Calculated properties

Crystal  Space group  Theory  per-atom electron population of the occupied La(5d) states  Centroid of the occupied La 5d PDOS (E_F = 0) [eV]  per-atom electron population of the occupied La(4f) states  Centroid of the occupied La 4f PDOS (E_F = 0) [eV]  per-atom electron population of the occupied Ni(3d) states  Centroid of the occupied Ni 3d PDOS (E_F = 0) [eV]
La3Ni8Cu  R3m  r2SCAN  2.7  -2.82  0.3  -1.86  8.9  -1.77